## C at the asymmetric 52.2° grain boundary (3 -4 0)/(2 -11 10) (Σ75) in fcc Rh, lowest arrangement found, 5.54 solute atoms per nm²
RPBE results
remark: not checked against measurements; the solute changed the boundary's structure; a lower structure may exist
segregation energy from its most stable site in bulk Rh (negative if bound) (mean per solute atom): -0.56 eV